First-principles data

formula & symmetry & case & theory & D(E) averaged from about 0.2 eV below to about 0.2 eV above E$_F$ [states/eV per atom] \\
\hline
Sc$_4$S & R$\bar{3}$m, rhombohedral & under 2 GPa & HISS & 1.000 \\
Ti$_6$SiAs & Pm$\bar{3}$, cubic & - & HSEsol & 0.989 \\